{"formula": "Ru(Me-amd) adsorbed on Al/Ru-terminated RuAl(110)", "case": "Me-amd: N,N'-dimethylacetamidinate", "xc": "rev-vdW-DF2", "net Bader charge on the adsorbate [e]": -0.27, "work function change on adsorption (one adsorbate per 1.01 nm²) [eV]": -1.20, "highest harmonic wavenumber of the adsorbate [cm-1]": 3050}
{"formula": "Si-Si bond oxidation of SiH3-SiH3 (silicon cluster model) by H2O2 in aqueous solution", "case": "6 further explicit waters, etchant at 1 mol/L, a second alternative to the lowest path found, multistep oxidation", "xc": "ωB97M-V/SMD//B3LYP-D4", "remark": "this method missed its lab check", "Gibbs energy barrier at 25 °C (largest rise from the reactants or any minimum reached first) [kJ/mol]": 132.7}
{"formula": "GeS2 in non-crystalline form", "case": "one Ne atom, at one cell's bottleneck, in a ring of 9 Ge and 8 S atoms, centred 2.4 Å from the nearest atom of the undisturbed glass, closest contact Ne to S 2.84 Å", "xc": "r²SCAN on r²SCAN+rVV10 geometries", "remark": "not checked against measurements; a learned potential made the glass; a lower site may be missing; the top is approximate, as no saddle converged", "barrier to diffusion (highest point of the easiest path through the glass, relative to the lowest site) [eV]": 0.38}
{"formula": "CHCHCCH* → CHCCHC* + H* on Ir(100)", "xc": "RPBE//rev-vdW-DF2", "remark": "not checked against measurements", "reaction energy (each species adsorbed separately) [eV]": 0.21}
{"formula": "additional cobalt atom in the amorphous Ge2As3Se5 matrix", "case": "charge 0, mean over cells", "xc": "r²SCAN", "remark": "a learned potential made the glass; charge or spin leaves the guest in some cells; an electronic state is unsure", "Bader charge of Co (at the transition state of migration) [e]": 0.49, "net spin moment (at the transition state of migration) [μB]": 2, "distance from Co to its nearest atom (at the transition state of migration) [Å]": 2.33, "strain energy of the glass (at the transition state of migration) [eV]": 1.30}
{"formula": "a-InZnO (In:Zn = 5:1)", "case": "O atom (bonded to 3 In; to 3 In and 1 Zn without the defect; 3.71 Å from the defect) at an O vacancy holding one H (charge +1; as H on metal; the missing O was bonded to 1 In and 2 Zn; nearest metals Zn at 1.8 Å, Zn at 1.9 Å, In at 2.0 Å, In at 3.2 Å and In at 3.7 Å)", "xc": "r²SCAN", "remark": "not checked against measurements; a learned potential made the glass; without the cell's charged background, about 0.2 eV higher per unit of positive charge; with the core hole its sign may differ", "initial-state O 1s binding-energy shift (relative to its element's mean in the defect-free film) [eV]": 0.05, "initial-state O 1s binding-energy shift (relative to the same atom without the defect) [eV]": -0.32}
{"formula": "4H-SiC", "sg": "P63mc", "case": "Ag on Si's site, 4H polytype, hexagonal (h) Si site, charge -1, 2 unpaired electrons, no free-carrier scattering, 1e20 defects/cm³", "xc": "r²SCAN + T-matrix and Boltzmann transport", "remark": "this method missed its lab check on dopants that give free carriers; leaves out scattering by the defect's spin or reorientation; rough, as its electronic state depends on the k-points; the force constants are rough; sensitive to a small gap between the defect's levels", "mean phonon-defect scattering rate from the mass change alone (2 THz) [ns⁻¹]": 0.72, "mean phonon-defect scattering rate from the mass change alone (3 THz) [ns⁻¹]": 5.3, "mean phonon-defect scattering rate from the mass change alone (4 THz) [ns⁻¹]": 33, "mean phonon-defect scattering rate from the mass change alone (6 THz) [ns⁻¹]": 370, "mean phonon-defect scattering rate from the mass change alone (8 THz) [ns⁻¹]": 85, "mean phonon-defect scattering rate from the mass change alone (12 THz) [ns⁻¹]": 64}
{"formula": "atomic phosphorus (one atom) on freestanding 1L 1H-WS2 with one vacancy in the top S sublayer", "case": "at the transition state for passing through", "xc": "r²SCAN+rVV10", "remark": "bonds of the sheet break open; new bonds form within the sheet; a lower path may be missing", "height above the sheet's mid-plane [Å]": -0.20, "Bader charge of P [e]": 0.26, "magnetic moment in the PAW sphere of P [μB]": 0.00, "shortest distance from the guest P to the sheet's S [Å]": 2.08, "shortest distance from the guest P to the sheet's W [Å]": 2.18, "largest displacement of an atom of the sheet [Å]": 1.13}
{"formula": "the reaction CH3O* → CH3* + O* on Hf/N-terminated HfN(100)", "xc": "r²SCAN+rVV10//rev-vdW-DF2", "remark": "the same calculation in rev-vdW-DF2 missed its lab check", "activation barrier from the adsorbed reactant [eV]": 2.04}
{"formula": "a-InGaO (In:Ga = 1:2)", "case": "O atom (bonded to 1 In and 2 Ga; 2.40 Å from the defect) at interstitial H (charge +1; as a hydroxyl; nearest metals Ga at 2.5 Å, In at 2.6 Å, Ga at 2.6 Å, In at 2.7 Å and In at 2.9 Å)", "xc": "HSE06 on r²SCAN geometries", "remark": "such values missed their lab check; a learned potential made the glass", "quadrupole coupling C_Q of ¹⁷O [MHz]": 4.59}
{"formula": "fluorinated α-Al2O3(0001), with 15.3 bridging F per nm²", "case": "band of the symmetric Al-F stretch of F bonded to two Al (mixed with the skeletal bend at Al bonded to three F and three O; one mode per cell), 1.4 nm² cell", "xc": "r²SCAN+rVV10", "remark": "less sure, as it couples to atoms that were held", "share of the named motion in the band [%]": 73}
{"formula": "α-cristobalite SiO2(101) with 4.9 single silanols per nm²", "case": "N atom (in C10H26HfN3; bonded to 2 C and Hf; one of 2 alike) of the adsorbed product of the step O-Hf(NEt2)3* → O-Hf(NHEt)(NEt2)2* + CH2=CH2 (earlier: Hf(NEt2)4 binds at O-H and loses NEt2 as HNEt2), coverage 0.61 per nm²", "xc": "HSE06 ΔSCF on r²SCAN+rVV10 geometries", "remark": "not checked against measurements; the product may have lower forms", "core-level N 1s binding-energy shift (relative to N bonded to 2 C and Hf in gaseous Hf(NEt2)4) [eV]": 0.09}